Calculated properties

## Dy3CuSnS7 in P63
r²SCAN results
electron effective mass in the ab plane: 1.5 m0
m_e*[001]: 0.37 m0